[G0W0@ωB97X-D3(BJ)//ωB97X-D3(BJ)] gaseous GeOBr2, name: dibromooxogermanium: binding energy of occupied level 1 (counted from the highest, with levels of like energy grouped) = 10.8 eV, binding energy of occupied level 2 (counted from the highest, with levels of like energy grouped) = 11.1 eV, binding energy of occupied level 3 (counted from the highest, with levels of like energy grouped) = 11.7 eV, binding energy of occupied level 4 (counted from the highest, with levels of like energy grouped) = 12.0 eV, binding energy of occupied level 5 (counted from the highest, with levels of like energy grouped) = 12.0 eV, binding energy of occupied level 6 (counted from the highest, with levels of like energy grouped) = 12.9 eV
[DFT (r2SCAN)] CdTe (cadmium(II) telluride), defect pair of a vacancy on the Te sublattice and Cd-site Na (VTe–NaCd), in the q = -1 charge state: Bader charge of Cd (mean over 2 atoms 2.7 Å from the defect's centre) = 0.32 e, Bader charge of Te (mean over 3 atoms 3.7 Å from the defect's centre) = -0.71 e, Bader charge of Cd (one atom 4.0 Å from the defect's centre) = 0.56 e, Bader charge of Te (mean over 2 atoms 4.4 Å from the defect's centre) = -0.62 e, Bader charge of Te (mean over 2 atoms 4.6 Å from the defect's centre) = -0.62 e, Bader charge of Cd (mean over 4 atoms 4.9 Å from the defect's centre) = 0.60 e
[r2SCAN molecular dynamics] (101) face of low-cristobalite SiO₂ carrying 4.9 Cl atoms per nm², recoil ejection of SiCl from the surface, T = 0 K, supercell area 1.63 nm², one trajectory following a 39.05 eV outward normal recoil of the whole SiCl species, with its Si atom 1.88 Å deeper than the topmost atom and 3 Si–O bonds to the surface: magnetic moment within the SiCl's atomic spheres (at 40.3 fs) = 0.01 μB, magnetic moment within the SiCl's atomic spheres (at 47.53 fs) = 0.10 μB, magnetic moment within the SiCl's atomic spheres (at 53.98 fs) = 0.07 μB, magnetic moment within the SiCl's atomic spheres (at 61.74 fs) = 0.00 μB, magnetic moment within the SiCl's atomic spheres (at 68.58 fs) = 0.02 μB
[PBEsol on r2SCAN geometries] VN (vanadium(III) nitride) in P-6m2, Ga dissolved, Δμi ≤ 0 and vacancy E_f ≥ 0 as the only bounds on the rich limits, no limits from other compounds (remark: not checked against measurements): equilibrium activation energy of diffusion as an interstitial, from its most stable site (V-rich) = 7.88 eV, equilibrium activation energy of diffusion as an interstitial, from its most stable site (N-rich) = 10.64 eV